Calculated properties

| compound | system | functional | remark | E_seg at the most stable site (reference: most stable site in bulk W, negative = bound) [eV] |
|---|---|---|---|---|
| Cl at the Σ3 (112)[1-10] CTB in BCC W | 1.36 solute atoms per nm² | RPBE | the same calculation in r2SCAN missed its lab check | -0.76 |